DFT results

Compound, Space group, Case, Theory, Remark, Result
4H-SiC, No. 186, "C vacancy complexed with Si-site vanadium, 4H polytype, charge -2, spin 1/2, on the hexagonal site of C and the quasi-cubic site of Si, about Cs symmetry, nucleus: C with 4 Si at 1.88 to 1.91 Å, 2.85 Å from the atom with the most spin", r2SCAN on HSE06 geometries, -, net unpaired spin inside the atomic Voronoi polyhedron -0.010 electrons
monoclinic HfO2, P21/c, "La on Hf's site next to N on O's site, charge -1, spin 1/2, on the O site with 4 Hf at a mean 2.20 Å, about C1 symmetry, nucleus: La with 6 O at 2.23 to 2.44 Å and 1 N at 2.42 Å, part of the defect, 2.42 Å from the atom with the most spin", r2SCAN on HSE06 geometries, this charge is never the stable one, net unpaired spin inside the atomic Voronoi polyhedron 0.054 electrons
Si2N2O, Cmc21, "Al on Si's site next to P on Si's site, charge +1, spin 1/2, about C1 symmetry, nucleus: Si with 1 O at 1.61 Å and 3 N at 1.70 to 1.77 Å, 1.77 Å from the atom with the most spin", DD-PBE0 on HSE06 geometries, -, net unpaired spin inside the atomic Voronoi polyhedron -0.006 electrons
corundum (Al₂O₃), -, "Al-site Co (Co(Al)), charge -2, spin 1, about C3 symmetry, nucleus: Co with 6 O at 2.04 to 2.18 Å, part of the defect and with the most spin", PBEsol on HSE06 geometries, -, net unpaired spin inside the atomic Voronoi polyhedron 1.826 electrons
HfZrO4, Pc, "F on O's site next to Sc on Hf's site, polar orthorhombic phase, Hf and Zr in alternate (001) planes, charge -1, spin 1/2, on the O site with 2 Hf and 1 Zr at a mean 2.11 Å, about C1 symmetry, nucleus: F with 1 Sc at 2.13 Å, 1 Hf at 2.24 Å and 1 Zr at 2.34 Å, part of the defect, 2.34 Å from the atom with the most spin", PBEsol on HSE06 geometries, -, net unpaired spin inside the atomic Voronoi polyhedron 0.008 electrons
rutile SnO₂, -, "Sn-site Cu (Cu(Sn)), charge 0, spin 3/2, about C2v symmetry, nucleus: Sn with 6 O at 2.05 to 2.08 Å, 3.69 Å from the atom with the most spin, mean of 4 alike", HSE06, the ground state is unsure, net unpaired spin inside the atomic Voronoi polyhedron 0.001 electrons; spin-up minus spin-down s occupation in the atom's PAW sphere -0.001 electrons; N_p↑ − N_p↓ in the atom's PAW sphere 0.001 electrons; integrated d spin density inside the atomic PAW sphere 0.003 electrons; N_f↑ − N_f↓ in the atom's PAW sphere 0.001 electrons
Si, -, "Mg in an interstitial position (Mgᵢ), charge +1, spin 1/2, about Td symmetry, nucleus: Si with 4 Si at 2.34 to 2.35 Å, 4.84 Å from the atom with the most spin, mean of 4 alike", PBEsol on HSE06 geometries, probably depends on the cell's size; sensitive to the k-mesh, net unpaired spin inside the atomic Voronoi polyhedron 0.023 electrons
m-ZrO₂, -, "Sc–Sc defect pair (Sc(Zr)–Sc(Zr)), charge -1, spin 1/2, about C1 symmetry, nucleus: Sc with 7 O at 2.06 to 2.27 Å, part of the defect, 2.15 Å from the atom with the most spin", PBEsol on HSE06 geometries, this charge is never the stable one, net unpaired spin inside the atomic Voronoi polyhedron -0.011 electrons